crystal & space group & theory & Δn & refractive index n & experiment \\
\hline
mercuric oxide (HgO) & C2/c & r2SCAN, of the electrons alone & 0.449 & 2.396 & HgO (montroydite, Pnma): size of the birefringence 0.28 (at 671 nm, greatest minus least index, Li light); HgO (yellow, Pnma): refractive index 2.37 \\
HgPO2F2 & P-1 & r2SCAN, of the electrons alone & 0.284 & 1.687 & - \\